Simulation summary

Ba2Pt4Ga3Si (space group P-4m2)
functional: r2SCAN meta-GGA
plasma frequency: 4.14 eV
root-mean-square Fermi velocity: 5.00 ×10⁵ m/s
ρ·λ: 16.0 ×10⁻¹⁶ Ω m²
minimum plasma frequency: 2.06 eV
maximum plasma frequency: 4.85 eV
ρ × λ (best axis): 11.8 ×10⁻¹⁶ Ω m²

ScMgB (space group R-3m)
functional: r2SCAN meta-GGA
plasma frequency: 4.72 eV
root-mean-square Fermi velocity: 4.65 ×10⁵ m/s
ρ·λ: 11.3 ×10⁻¹⁶ Ω m²
minimum plasma frequency: 2.80 eV
maximum plasma frequency: 5.44 eV
ρ × λ (best axis): 8.76 ×10⁻¹⁶ Ω m²

BaInMg$_{2}$Pt (space group I4mm)
functional: r2SCAN meta-GGA
plasma frequency: 4.77 eV
root-mean-square Fermi velocity: 5.77 ×10⁵ m/s
ρ·λ: 13.8 ×10⁻¹⁶ Ω m²
minimum plasma frequency: 4.71 eV
maximum plasma frequency: 4.80 eV
ρ × λ (best axis): 12.4 ×10⁻¹⁶ Ω m²

InRu$_{2}$V (space group P4/mmm)
functional: r2SCAN meta-GGA
plasma frequency: 3.08 eV
root-mean-square Fermi velocity: 3.31 ×10⁵ m/s
ρ·λ: 21.1 ×10⁻¹⁶ Ω m²
minimum plasma frequency: 2.06 eV
maximum plasma frequency: 3.48 eV
ρ × λ (best axis): 16.2 ×10⁻¹⁶ Ω m²

OPtSc$_{3}$ (space group Cmcm)
functional: r2SCAN meta-GGA
plasma frequency: 2.40 eV
root-mean-square Fermi velocity: 2.28 ×10⁵ m/s
ρ·λ: 21.2 ×10⁻¹⁶ Ω m²
minimum plasma frequency: 1.69 eV
maximum plasma frequency: 3.09 eV
ρ × λ (best axis): 13.2 ×10⁻¹⁶ Ω m²

LaPd$_{2}$Sn (space group Pnma)
functional: r2SCAN meta-GGA
plasma frequency: 1.95 eV
root-mean-square Fermi velocity: 3.20 ×10⁵ m/s
ρ·λ: 45.9 ×10⁻¹⁶ Ω m²
minimum plasma frequency: 1.46 eV
maximum plasma frequency: 2.37 eV
ρ × λ (best axis): 29.7 ×10⁻¹⁶ Ω m²

Ca$_{3}$N$_{6}$Sc$_{2}$Ta (space group C2/m)
functional: r2SCAN meta-GGA
plasma frequency: 2.58 eV
root-mean-square Fermi velocity: 2.84 ×10⁵ m/s
ρ·λ: 22.7 ×10⁻¹⁶ Ω m²
minimum plasma frequency: 2.30 eV
maximum plasma frequency: 2.71 eV
ρ × λ (best axis): 20.8 ×10⁻¹⁶ Ω m²

Sc3AgGa12 (space group P4/mmm)
functional: r2SCAN meta-GGA
plasma frequency: 5.33 eV
root-mean-square Fermi velocity: 7.40 ×10⁵ m/s
ρ·λ: 14.0 ×10⁻¹⁶ Ω m²
minimum plasma frequency: 4.24 eV
maximum plasma frequency: 5.80 eV
ρ × λ (best axis): 12.1 ×10⁻¹⁶ Ω m²

La3Pd5Si (space group Imma)
functional: r2SCAN meta-GGA
plasma frequency: 2.28 eV
root-mean-square Fermi velocity: 3.01 ×10⁵ m/s
ρ·λ: 31.3 ×10⁻¹⁶ Ω m²
minimum plasma frequency: 2.04 eV
maximum plasma frequency: 2.56 eV
ρ × λ (best axis): 26.5 ×10⁻¹⁶ Ω m²

ScMg2Ga (space group P4/mmm)
functional: r2SCAN meta-GGA
plasma frequency: 4.98 eV
root-mean-square Fermi velocity: 6.39 ×10⁵ m/s
ρ·λ: 13.6 ×10⁻¹⁶ Ω m²
minimum plasma frequency: 4.33 eV
maximum plasma frequency: 5.28 eV
ρ × λ (best axis): 12.2 ×10⁻¹⁶ Ω m²

Ag$_{10}$BaY (space group Pmmm)
functional: r2SCAN meta-GGA
plasma frequency: 4.54 eV
root-mean-square Fermi velocity: 5.80 ×10⁵ m/s
ρ·λ: 15.8 ×10⁻¹⁶ Ω m²
minimum plasma frequency: 3.36 eV
maximum plasma frequency: 6.12 eV
ρ × λ (best axis): 9.98 ×10⁻¹⁶ Ω m²

BiInTi (space group Ima2)
functional: r2SCAN meta-GGA
plasma frequency: 3.06 eV
root-mean-square Fermi velocity: 3.65 ×10⁵ m/s
ρ·λ: 20.5 ×10⁻¹⁶ Ω m²
minimum plasma frequency: 2.55 eV
maximum plasma frequency: 3.47 eV
ρ × λ (best axis): 16.3 ×10⁻¹⁶ Ω m²

Ba$_{2}$LaRh (space group P4/nmm)
functional: r2SCAN meta-GGA
plasma frequency: 1.95 eV
root-mean-square Fermi velocity: 3.27 ×10⁵ m/s
ρ·λ: 45.2 ×10⁻¹⁶ Ω m²
minimum plasma frequency: 1.82 eV
maximum plasma frequency: 2.01 eV
ρ × λ (best axis): 42.8 ×10⁻¹⁶ Ω m²

Rb3Li2F6 (space group Fmmm)
functional: r2SCAN meta-GGA
plasma frequency: 1.45 eV
root-mean-square Fermi velocity: 1.85 ×10⁵ m/s
ρ·λ: 49.1 ×10⁻¹⁶ Ω m²
minimum plasma frequency: 0.05 eV
maximum plasma frequency: 2.49 eV
ρ × λ (best axis): 17.0 ×10⁻¹⁶ Ω m²

Bi$_{4}$Ca$_{3}$ (space group Cmcm)
functional: r2SCAN+rVV10
plasma frequency: 1.98 eV
root-mean-square Fermi velocity: 3.67 ×10⁵ m/s
ρ·λ: 51.0 ×10⁻¹⁶ Ω m²
minimum plasma frequency: 1.43 eV
maximum plasma frequency: 2.33 eV
ρ × λ (best axis): 39.5 ×10⁻¹⁶ Ω m²

Ga$_{5}$Ni$_{3}$Sc$_{2}$ (space group Cmc2$_{1}$)
functional: r2SCAN meta-GGA
plasma frequency: 3.79 eV
root-mean-square Fermi velocity: 4.56 ×10⁵ m/s
ρ·λ: 16.1 ×10⁻¹⁶ Ω m²
minimum plasma frequency: 1.86 eV
maximum plasma frequency: 5.38 eV
ρ × λ (best axis): 8.13 ×10⁻¹⁶ Ω m²